{"formula": "HfZrO4", "sg": "Pc, monoclinic", "case": "(Sc(Hf) + Sc(Hf)) complex, polar orthorhombic phase, Hf and Zr in alternate (001) planes, charge -1, spin 1/2, about C1 symmetry, nucleus: Zr with 7 O at 2.04 to 2.25 Å, 2.25 Å from the atom with the most spin", "xc": "HSE06", "remark": "this charge is never the stable one; the isotropic part is numerically unsure by about 3 MHz; the isotropic part lacks core polarization", "isotropic ⁹¹Zr hyperfine coupling a [MHz]": 9.58}
{"formula": "monoclinic ZrO2", "case": "(Si(Zr) + Ge(Zr)) complex, charge +1, spin 1/2, about C1 symmetry, nucleus: Zr with 7 O at 2.04 to 2.27 Å, 2.25 Å from the atom with the most spin", "xc": "PBEsol on HSE06 geometries", "remark": "the isotropic part is numerically unsure by about 3 MHz; the isotropic part lacks core polarization", "isotropic ⁹¹Zr hyperfine coupling a [MHz]": 5.34}